Computed values

r²SCAN predicts that KAg2Be2F7 [R32] has a valence-band separation Ev1 − Ev2 of 0.00 eV.

r2SCAN+U predicts that KGeWO5 [C2/c] has a density-of-states mass of conduction electrons of 2.7 m_e, a Nc at 300 K of 1.1e+20 cm⁻³, an energy of the next same-spin conduction band above the lowest conduction band of 0.06 eV, a valence-band hole effective mass of 6.2 m_e, a mh* (DOS) of 8.2 m_e and an effective valence band density of states (300 K) of 5.9e+20 cm⁻³.

r²SCAN predicts that Be2GeSiP4 [I-4] has a modulus of rigidity of 73.5 GPa, an elastic modulus of 175 GPa, a negative ratio of transverse to axial strain of 0.19, a density of 2.95 g/cm^3, a K of 95.3 GPa and an AU of 0.26.

r²SCAN gives Li2ZrGeSe4 [P2/m] an unsigned quadrupole coupling constant (QCC) of Ge of 8.47 MHz and a highest NQR transition frequency for Ge of 1.41 MHz.

r2SCAN+rVV10 shifted to the HSE06 gap predicts that Cs5P5Se12 [P-4] has a RI at 589 nm (polarization ⊥ c) of 2.61 and a refractive index along the c axis at 589 nm of 2.49.

r²SCAN gives NaAg2InF8 [I422] a theoretical band-gap energy of 1.4 eV.

r2SCAN+SOC gives KZn4As2P [P4/mmm] a spin splitting ΔEVB of 0.00 meV, a valence-band spin-splitting strength αv of 0.00 eV Å, a SOC-induced conduction-band spin splitting of 0.00 meV and a conduction-band spin-splitting constant α of 0.00 eV Å.

r²SCAN predicts that Hf4Zr3In [Immm] has an elastic constant C44 of 60.7 GPa, an elastic constant C55 of 64.6 GPa and an elastic constant C66 of 81.3 GPa.